DFT results

WF6 adsorbed on bare InAs(110), coverage 0.64 per nm², intact
functional: r2SCAN+rVV10
net Bader charge of the adsorbate: -0.57 e
vacuum energy level shift on adsorption: 0.45 eV

Ru(PF3)2 on Ru/Si-terminated CsCl-type RuSi(110) precovered with 14.4 Si atoms per square nanometre, lateral cell area: 0.97 nm²
functional: rev-vdW-DF2
remark: the surface itself rearranges; the layer rearranges into a higher form than its reference, and a lower one may exist
net Bader charge of the adsorbate: -0.63 e
adsorption-induced work function change: 0.73 eV
largest harmonic frequency of the adsorbed species: 862 cm⁻¹

Ni(iPr-amd)2 adsorbed on Al/Ni-terminated NiAl(110) precovered with 0.6 iPr-amd per nm², 1.64 nm² cell, iPr-amd: N,N'-diisopropylacetamidinate
functional: rev-vdW-DF2
remark: the layer rearranges into a higher form than its reference, and a lower one may exist
net Bader charge of the adsorbate: -1.21 e
adsorption-induced work function change: -0.62 eV

CH3CH2O adsorbed on Cl-precovered Mo(110) with 8.9 Cl atoms per nm², lateral cell area: 1.12 nm²
functional: rev-vdW-DF2
remark: the layer rearranges into a higher form than its reference, and a lower one may exist
net Bader charge of the adsorbate: -0.55 e
adsorption-induced work function change: -0.49 eV
largest harmonic frequency of the adsorbed species: 3063 cm⁻¹

CH3CH2OH adsorbed on the MeCp-precovered Rh(111) surface (1.9 MeCp/nm²), lateral cell area: 1.57 nm²
functional: rev-vdW-DF2
net Bader charge of the adsorbate: -0.03 e
adsorption-induced work function change: -0.14 eV
largest harmonic frequency of the adsorbed species: 3331 cm⁻¹

CHC adsorbed on Ni-terminated δ-Ni2Si(100) (axes b < a < c) precovered with 19.1 Si per nm², 1.05 nm² cell
functional: rev-vdW-DF2
remark: the surface itself rearranges; the layer rearranges into a lower form than its reference; an adsorbed state may be short-lived
net Bader charge of the adsorbate: -2.90 e
adsorption-induced work function change: -0.09 eV
largest harmonic frequency of the adsorbed species: 2935 cm⁻¹

SiH3(NMe2) adsorbed on Co(0001), with a full layer of H in fcc hollows, coverage 1.19 × 10¹⁴ cm⁻², molecular state
functional: r2SCAN+rVV10
net Bader charge of the adsorbate: 0.02 e
work function change upon adsorption: -0.35 eV
modulus of the adsorbate's Hirshfeld-projected spin magnetic moment: 0.01 Bohr magnetons

GaEt3 adsorbed on chlorinated rutile TiO2(110), with 2.6 terminal Cl and 2.6 bridging Cl per nm², coverage 0.87 × 10¹⁴ cm⁻², molecular state
functional: r2SCAN+rVV10
remark: at best metastable, as a reacted form is lower in r2SCAN+rVV10
net Bader charge of the adsorbate: 0.14 e
vacuum energy level shift on adsorption: -0.33 eV

NH3 on PF3/Ir(111) at a precoverage of 2.9 PF3/nm², lateral cell area: 1.03 nm²
functional: rev-vdW-DF2
net Bader charge of the adsorbate: 0.24 e
adsorption-induced work function change: -0.60 eV
largest harmonic frequency of the adsorbed species: 3428 cm⁻¹

CFO adsorbed on Ru(0001) precovered with 9.8 O per nm², 1.02 nm² cell
functional: rev-vdW-DF2
net Bader charge of the adsorbate: -0.43 e
adsorption-induced work function change: 0.15 eV
largest harmonic frequency of the adsorbed species: 1341 cm⁻¹

I adsorbed on the Co/Si-terminated CoSi(100) surface with 13.7 preadsorbed Si atoms per nm², lateral cell area: 1.17 nm²
functional: rev-vdW-DF2
net Bader charge of the adsorbate: -0.46 e
adsorption-induced work function change: 0.31 eV
largest harmonic frequency of the adsorbed species: 137 cm⁻¹

SiH3SiH2/WSi2(112) adsorption system (tetragonal phase, Si-terminated, 9.6 Si/nm² preadsorbed), lateral cell area: 1.24 nm²
functional: rev-vdW-DF2
remark: the surface itself rearranges
net Bader charge of the adsorbate: 0.05 e
adsorption-induced work function change: -0.15 eV
largest harmonic frequency of the adsorbed species: 2150 cm⁻¹

Hf(MeCp)2(CH3) adsorbed on Hf/N-terminated HfN(100)
functional: rev-vdW-DF2
net Bader charge of the adsorbate: -0.32 e
work function change upon adsorption at one adsorbate per 1.54 nm²: -0.39 eV
largest harmonic frequency of the adsorbed species: 3184 cm⁻¹

Al(CH3)3Br adsorbed on Al-terminated D023-ZrAl3(110)
functional: rev-vdW-DF2
net Bader charge of the adsorbate: -0.86 e
work function change upon adsorption at one adsorbate per 1.47 nm²: 0.29 eV
largest harmonic frequency of the adsorbed species: 3005 cm⁻¹

RhCl_ad on the RhAl(110) facet terminated by both Al and Rh and already bearing Al(CH3) at a surface density of 6.9 nm⁻², lateral cell area: 1.01 nm²
functional: rev-vdW-DF2
remark: an adsorbed state may be short-lived
net Bader charge of the adsorbate: -2.39 e
adsorption-induced work function change: 0.82 eV
largest harmonic frequency of the adsorbed species: 304 cm⁻¹

SiH4 adsorbate on the Si-terminated (011) surface of PtSi (axis setting b < a < c) precovered with 15.8 Si atoms per nm², lateral cell area: 1.58 nm²
functional: rev-vdW-DF2
remark: the search may have missed a lower arrangement of the layer
net Bader charge of the adsorbate: -0.02 e
adsorption-induced work function change: -0.04 eV
largest harmonic frequency of the adsorbed species: 2177 cm⁻¹

CH3CCH3* on Al-terminated Ni2Al3(10-11)
functional: rev-vdW-DF2
net Bader charge of the adsorbate: -1.30 e
work function change upon adsorption at one adsorbate per 1.21 nm²: 0.08 eV
largest harmonic frequency of the adsorbed species: 2913 cm⁻¹

Si3H8(ads) on Mo3Si(110) (Si-term., 3.0 CO/nm² preadsorbed), lateral cell area: 1.35 nm²
functional: rev-vdW-DF2
remark: it may split as it lands
net Bader charge of the adsorbate: -0.42 e
adsorption-induced work function change: -0.17 eV
largest harmonic frequency of the adsorbed species: 2127 cm⁻¹